Task: estimate the DFT-HSE06 result for a vacancy on the Si site near the interface of SiO₂ on the polar faces of 4H-polytype SiC, model 3 (distance 5.8 Å into the 4H-SiC layer from interface 1, 4H-SiC Si-face (0001) / SiO₂, site with 4 bonds to C) (remark: one site in one model; the defect moves or rebonds away from this site; includes a wider rearrangement of the stack; this method missed its lab check).
Answer: vertical transition level for charge +1 to 0 above the VBM of 4H-SiC 2.60 eV, relaxation energy after the vertical transition from charge +1 to 0 0.54 eV, vertical transition level for charge 0 to +1 above the VBM of 4H-SiC 1.50 eV, relaxation energy after the vertical transition from charge 0 to +1 0.56 eV and mass-weighted displacement ΔQ between charge states +1 and 0 2.1 amu^½ Å

Q: What does DFT-HSE06 give for a Si vacancy near the interface of Al2O3 on 4H-SiC(0001) (4.0 Å into the 4H-SiC from interface 2, the C face, (000-1), of 4H-SiC against Al2O3, at a site bonded to 4 C) (remark: one site in one model; one charge is only metastable; the defect moves or rebonds away from this site; includes a wider rearrangement of the stack; involves a charge that breaks a bond of the interface's own; not converged with the cell's size; a broken-symmetry spin state; this method missed its lab check; includes rebonding)?
A: The vertical transition level for charge -1 to -2 above the VBM of 4H-SiC is 1.87 eV, the relaxation energy after the vertical transition from charge -1 to -2 is 2.11 eV, the vertical transition level for charge -2 to -1 above the VBM of 4H-SiC is 1.36 eV and the mass-weighted displacement ΔQ between charge states -1 and -2 is 18.6 amu^½ Å.